First-principles data

hcp silver, (0001) in-plane biaxial strain of -3.6%, no out-of-plane cell relaxation
functional: GFN1-xTB (tight binding)
lowest optical phonon at the zone centre (negative if imaginary): 68.01 cm⁻¹

Zr2RuN3 in P-3m1
functional: PET-OMat-S (machine-learned potential)
lowest optical phonon at the zone centre (negative if imaginary): 108.0 cm⁻¹

tetragonal SnGeSeTe in P4mm, tetragonal
functional: SevenNet-l3i5 (machine-learned potential)
lowest optical phonon at the zone centre (negative if imaginary): 40.96 cm⁻¹

Pb2HgSe3 in Immm
functional: PET-OMat-S (machine-learned potential)
lowest optical phonon at the zone centre (negative if imaginary): -37.49 cm⁻¹

tetragonal YIn2AlN4 in I4/mmm, tetragonal, under 4 GPa
functional: DFT (PBE)
lowest optical phonon at the zone centre (negative if imaginary): -288.5 cm⁻¹

monoclinic TiSiO4 (titanium orthosilicate) in P2, monoclinic
functional: MACE-MPA-0 (machine-learned potential)
lowest optical phonon at the zone centre (negative if imaginary): 40.62 cm⁻¹

rhombohedral KLuS2 (potassium lutetium sulfide) in R-3m, rhombohedral
functional: r2SCAN meta-GGA
lowest optical phonon at the zone centre (negative if imaginary): 100.6 cm⁻¹
mean electronic relative permittivity: 4.530
long-wavelength refractive index (mean over directions): 2.128
birefringence (extraordinary less ordinary index): -0.257

hexagonal Be (beryllium) in P63/mmc, hexagonal, ε_biax = -1.6% in the (0001) plane
functional: DFT (PBEsol)
lowest optical phonon at the zone centre (negative if imaginary): 477.8 cm⁻¹

NaAg3I4 in P-43m
functional: DFT (PBE)
lowest optical phonon at the zone centre (negative if imaginary): 24.17 cm⁻¹
mean electronic relative permittivity: 4.247

trigonal SnZrSi2O8 in P3m1, trigonal
functional: MACE-MPA-0+D3(BJ) (machine-learned potential)
lowest optical phonon at the zone centre (negative if imaginary): -216.0 cm⁻¹

tetragonal Ba3HfTi2O9 in P4/mmm, tetragonal
functional: SevenNet-l3i5 (machine-learned potential)
lowest optical phonon at the zone centre (negative if imaginary): -281.6 cm⁻¹

Zn2SSe in P3m1
functional: DFT (PBEsol)
lowest optical phonon at the zone centre (negative if imaginary): 56.36 cm⁻¹
mean electronic relative permittivity: 6.599
long-wavelength refractive index (mean over directions): 2.569